[r2SCAN] KLa2AlSe5 (I4/mcm): ρ = 4.93 g cm⁻³, decomposition energy ΔE_d (compound minus competing phases) = 49 meV atom⁻¹, cohesive energy per atom = 4.63 eV/atom
[r2SCAN] L10 VPt: ρ = 14.38 g cm⁻³, decomposition energy ΔE_d (compound minus competing phases) = 41 meV atom⁻¹, cohesive energy per atom = 5.81 eV/atom, density of states at the Fermi level = 0.64 per eV per atom
[r2SCAN+rVV10] Ag2SiAs2 (I-42d): ρ = 6.44 g cm⁻³, decomposition energy ΔE_d (compound minus competing phases) = 63 meV atom⁻¹, cohesive energy per atom = 3.46 eV/atom
[r2SCAN+rVV10] Pb3Ir2S3 (R-3): ρ = 10.36 g cm⁻³, decomposition energy ΔE_d (compound minus competing phases) = 157 meV atom⁻¹, cohesive energy per atom = 4.56 eV/atom
[r2SCAN+rVV10] Sr4SiTeSe (Pnma): ρ = 4.03 g cm⁻³, decomposition energy ΔE_d (compound minus competing phases) = 114 meV atom⁻¹, cohesive energy per atom = 3.90 eV/atom
[r2SCAN] Ta4Nb3C6 (R3): ρ = 11.47 g cm⁻³, decomposition energy ΔE_d (compound minus competing phases) = 3 meV atom⁻¹, cohesive energy per atom = 8.15 eV/atom, density of states at the Fermi level = 0.37 per eV per atom
[r2SCAN] Ba7YF17 (F-43m): ρ = 5.03 g cm⁻³, decomposition energy ΔE_d (compound minus competing phases) = 19 meV atom⁻¹, cohesive energy per atom = 5.56 eV/atom
[r2SCAN] half-Heusler ScAuSn (F-43m): ρ = 8.87 g cm⁻³, decomposition energy ΔE_d (compound minus competing phases) = -165 meV atom⁻¹, cohesive energy per atom = 4.39 eV/atom